Computed values

BaSr3Ti4O12 (P4/mmm) by MACE-MPA-0 (machine-learned potential) → average volume per atom 12.5 A^3/atom
Cs2Na3LiBiAs (Pm) by r²SCAN+D3(BJ) → average volume per atom 34.5 A^3/atom
K3MgCdBiO6 (C2), constrained to the K3MgCoBiO6 lattice by MS1 → calculated VBM–CBM gap 2.13 eV
Lu3C (Immm), on the lattice of Y3C by PBEsol (remark: without LO-TO splitting) → highest phonon wavenumber at q = 0 (without LO–TO splitting) 385 cm⁻¹
Mg2Cd2Zn2Te5Se (Pm) by r²SCAN-L (remark: doubtful: it includes the strain energy of another functional's geometry) → heat of formation -0.73 eV/atom
SrCdAg5 (I-4m2) by PBEsol → average volume per atom 20.1 A^3/atom
Ni3Si (I4/mmm) by PBEsol → density of electronic states g(E) within roughly 0.2 eV on either side of the Fermi level 0.645 states/eV per atom, mean carrier speed at the Fermi energy 3.586 10⁵ m/s, orientationally averaged unscreened plasma frequency 5.240 eV, Drude ħω_p (ab-plane component) 4.332 eV, unscreened plasma frequency along c 6.696 eV, direction-averaged ρλ 8.503 10⁻¹⁶ Ω m²
BaAlGaO4 (Cc) by HSE06 → calculated VBM–CBM gap 5.27 eV